We ran r2SCAN+rVV10 on the band of the skeletal bend at C bonded to three C and N (mixed with the skeletal bend at Mo bonded to three N and O; rock of CH3 bonded to C; one mode per cell) at the reacting site after the step O-H* + Mo(NtBu)2(NMe2)2 → O-Mo(NtBu)2(NMe2)* + HNMe2 on α-cristobalite SiO2(101) with a single-silanol density of 4.9 nm⁻² (1.6 nm² surface cell) (remark: the product may have lower forms) and found that its weight of the assigned motion in the band is 44 %.